PET-OMAD-S (machine-learned potential) gives tetragonal CsKMgTe2 in P-4m2 a Voigt–Reuss–Hill shear modulus of 7.39 GPa, a Hill-averaged Young's modulus of 19.80 GPa, a c11 of 30.12 GPa, a c12 of 14.76 GPa, a c13 of 15.05 GPa and a c33 of 37.54 GPa.